DFT results

SrAg₄Ge₂ [No. 65]; r²SCAN; magnitude of the Ge quadrupole coupling constant: 37.1 MHz; position of the highest-frequency peak in the germanium NQR spectrum: 6.19 MHz
Cu₄Ga₃AlSe₈ [No. 1]; r²SCAN; average Bader charge of Cu: 0.42 e; average Bader charge of Ga: 1.06 e; average Bader charge of Al: 2.20 e; average Bader charge of Se: -0.88 e
AlCrTiO6 [P42nm]; r²SCAN+U; computed bandgap energy: 0.00 eV
Sr₂MgAu₇ [No. 115]; r²SCAN; shortest Au–Au bond length: 2.71 angstrom; NN Mg–Au separation: 2.81 angstrom; NN Sr–Au separation: 3.18 angstrom
Pb₂SBr₂ [No. 63]; r²SCAN+rVV10; hull distance: 29 meV atom⁻¹; crystal binding energy relative to isolated atoms: 3.32 eV atom⁻¹; ρ: 6.51 g/cm³; E_form (SOC): -0.773 eV atom⁻¹
Rb₂SnH₄ [No. 11], Mössbauer hyperfine parameters of 119Sn; r²SCAN; Sn isomer shift relative to CaSnO₃ or SnO₂: 2.14 mm/s; electric quadrupole splitting at the tin nucleus: 1.95 mm/s; electric field gradient V_zz at Sn: -23.5 ×10²¹ V/m²; EFG asymmetry (Sn): 0.10
FePt₃Zn [No. 15]; r²SCAN; formation energy: -0.39 eV atom⁻¹
SrAl₂O(BO₃)₂ [No. 155]; r²SCAN; formation energy: -3.06 eV atom⁻¹